Computed values

compound & system & functional & site spin magnetisation (Voronoi-cell integration) [electrons] \\
\hline
m-hafnia & defect pair of a vacancy on the O sublattice and Nb at the Hf position, charge -2, spin 1/2, on the O site with 4 Hf at a mean 2.20 Å, about C1 symmetry, nucleus: Hf with 6 O at 2.07 to 2.26 Å, 3.14 Å from the atom with the most spin & r2SCAN on HSE06 geometries & 0.007 \\